First-principles data

Crystal, Symmetry, System, Method, Remark, Substitution energy [eV]
A15 V3Pt, -, "Fe-on-Pt substitution (Fe(Pt)), on 1 of 8 sublattice sites", r2SCAN, -, 1.46
niobium(IV) selenide (NbSe2), P-6m2, "Ir-on-Nb substitution (IrNb) (site 1 of 3), on 1 of 12 sublattice sites", HSE06+D3(BJ), -, 1.43
Ga4Al4NP7, P1, "Zn-on-Ga substitution (ZnGa) (site 1 of 4), on 1 of 8 sublattice sites", PBEsol, doubtful: it relaxed to a cell whose proportions differ from the given one's by over 8%, 0.97
Ni3CuAl4, Pmmm, "Ga-on-Al substitution (GaAl) (next to 8 Ni), on 1 of 16 sublattice sites", LDA, doubtful: it includes the strain energy of another functional's geometry, 0.59
Ba2FeNbO6, Fm-3m, "S substituting for O, 1 in 24", PBEsol, not the ground state, 3.53
Ag3NO3Se, R3c, "Ca-on-Ag substitution (CaAg), on 1 of 12 sublattice sites", r2SCAN, -, -4.43
L12 MnPt3, Pm-3m, "As substituting for Mn, 1 in 8", TM, doubtful: it includes the strain energy of another functional's geometry, 1.22
Cd3HgS4, P-43m, "Zn substituting for Hg, 1 in 4", r2SCAN, doubtful, -1.49
MgHg4Te5, Cm, "In-on-Hg substitution (InHg) (site 3 of 4), on 1 of 12 sublattice sites", r2SCAN, doubtful, -0.23
ScAuIn5, P4/mmm, "Hg-on-In substitution (HgIn) (11-fold site), on 1 of 20 sublattice sites", r2SCAN, doubtful, -0.09
BaPtZnIn, R3m, "Al-on-Pt substitution (AlPt), on 1 of 8 sublattice sites", r2SCAN+rVV10, doubtful: it includes the strain energy of another functional's geometry, 1.39
Li2CaGe, Fm-3m, "Zn substituting for Li, 1 in 32", PBEsol, -, 0.82
K2LiNiF6, Fm-3m, "Sr substituting for K, 1 in 6", HSE06, -, -5.05
Y4AuCu2Zn, R-3m, "Cd substituting for Au, 1 in 4", PBEsol, -, 1.23
Cs2Li3Br5, C2/m, "Se substituting for Br (4-fold site), 1 in 15", LDA, doubtful: it includes the strain energy of another functional's geometry, 3.10
cubic antiperovskite Ca3GeO, Pm-3m, "As substituting for O, 1 in 7", rev-vdW-DF2, doubtful: it includes the strain energy of another functional's geometry, 7.11